Calculated properties

## MnCoPtNi in Pmm2, (110) surface, 6.4 Å film
GGA-PBEsol results
E$_{surf}$: 2.06 J m-2

## NaLaO$_2$ (sodium lanthanum oxide) in I4$_1$/amd, (001) surface plane, film 5.7 angstroms in thickness
GGA-PBEsol results
E$_{surf}$: 0.52 J m-2